Calculated properties

Calculations on an ultrathin sheet of ClIPb in P3m1 (4 layers) with vdW-DF-cx (remark: doubtful) yield an ionization energy of 5.54 eV.

Calculations on a neutral Zr-on-Sb antisite (site 1 of 2) in Zr3Pd4Sb4 in I-42m (33-atom cell, from the pure elements) with r2SCAN+SOC (remark: doubtful: it includes the strain energy of another functional's geometry) yield a formation energy of 3.65 eV.